Simulation summary

compound, symmetry, system, method, remark, result
PbO, Pnma, "sheet, 1 layer", r²SCAN+rVV10, -, mh* (harmonic average over directions) 0.572 m_e
CsTiTe2, C2/c, -, DFT (PBEsol), -, largest on-site spin moment 0.878 Bohr magnetons
TiNb, -, "thin (110)-oriented layer, roughly 14 angstroms thick", r2SCAN meta-GGA, -, E_vac − EF 4.62 eV
antiperovskite Ca3TlN, -, "neutral vacancy on the Ca sublattice, 40-atom simulation cell, with respect to the elemental phases", HSE06 hybrid DFT, doubtful: it includes the strain energy of another functional's geometry, defect formation enthalpy ΔHf 2.81 eV
PbCd2STe2, P3m1, "neutral vacancy on the Pb sublattice, 24-atom simulation cell, with respect to the elemental phases", HSE06 hybrid DFT, doubtful: it includes the strain energy of another functional's geometry, defect formation enthalpy ΔHf 2.38 eV
Y4N2Te3, C2/m, -, AM05, -, mh* (harmonic average over directions) 0.303 m_e
RuNi6Zn, P4/mmm, "neutral vacancy on the Ru sublattice, supercell size: 32 atoms", optB86b-vdW, -, density of states within about 0.4 eV of the Fermi energy 1.388 states/eV per atom; spin polarization near EF -10.92 %; cell spin magnetic moment 6.3 Bohr magnetons; largest on-site spin moment 0.416 Bohr magnetons
ordered In2.5Ga0.5AlNP3, Cm, -, DFT (PBEsol), -, V/N 20.8 Å³/atom
USb2O6, C2/m, "atomically thin sheet, 2-layer", r²SCAN+rVV10+SOC, -, E_vac − E_VBM 6.22 eV
BaNi2SnSb, P4/nmm, -, PBEsol+DMFT, -, largest lasting magnetic moment of any d shell in the paramagnetic regime 0.125 Bohr magnetons; largest unscreened (instantaneous) d-shell local moment 0.965 Bohr magnetons; quasiparticle mass enhancement 1.368
Hf3ZrO, Pm-3m, "N substituting for O, 1 in 8", r2SCAN meta-GGA, -, energy of substitution 1.54 eV
Nb2W3Mo2, R-3m, "neutral W-on-Mo antisite, 28-atom cell", HSE06 hybrid DFT, -, density of states within about 0.4 eV of the Fermi energy 0.372 states/eV per atom
TiCuAl6, Cmmm, "neutral C at an interstitial site, supercell size: 32 atoms", HISS, -, density of states within about 0.4 eV of the Fermi energy 0.272 states/eV per atom
YIrAl4Si2, P4/mmm, "Zn incorporated on the Al sublattice, site fraction 1/16", OFR2, doubtful: it includes the strain energy of another functional's geometry, energy of substitution 0.31 eV
V2CrMn, Fm-3m, "neutral vacancy on the vanadium sublattice, supercell size: 32 atoms", r2SCAN meta-GGA, -, density of states within about 0.4 eV of the Fermi energy 0.816 states/eV per atom
Zr2Al3, P4/m, "(110) surface, 4.7 Å film", r2SCAN meta-GGA, -, density of states within about 0.2 eV of the Fermi energy 0.979 states/eV per atom
SnGe8Si3, P1, "Ga substituting for Ge (site 6 of 8), 1 in 16", PET-OMAD-S (machine-learned potential), -, energy of substitution 0.08 eV
PdTe, -, "thin (11-20)-oriented layer, roughly 10 Å in thickness, outermost Pd sites occupied by Ni", DFT-LDA, -, E_vac − EF 4.61 eV
Pd3Se2, Cmcm, -, MACE-MPA-0 (machine-learned potential), -, heat of formation -0.22 eV atom⁻¹
ordered SnS0.5SeTe0.5(1 1 0), Imm2, 10.9 Å thin film, DFT (PBEsol), -, E_vac − EF 4.88 eV
HfTiO4, I41md, -, TM, -, ΔH_mix relative to TiO2 (P42/mnm) and HfO2 (P42/mnm) 17.46 meV/atom
wolframite-type NiMoO4, P2/c, "Ta incorporated on the Ni sublattice, site fraction 1/4", r²SCAN+rVV10, "not the ground state; doubtful: the run may have ended in a false, metastable or unconverged electronic or spin state", cell spin magnetic moment 5 Bohr magnetons
Mo3Al8, C2/m, "vanadium incorporated on the Mo sublattice (11-fold site), site fraction 1/9", DFT (PBEsol), -, density of states within about 0.4 eV of the Fermi energy 0.314 states/eV per atom
Zr4RuRh, P4/mmm, "(101) surface, 12.5 Å film", r2SCAN meta-GGA, -, density of states within about 0.2 eV of the Fermi energy 0.824 states/eV per atom